Simulation summary

Within HSE12, VWRhAu (Pmmm) (remark: without LO-TO splitting) is found to have an ω_max(Γ) of 246 1/cm.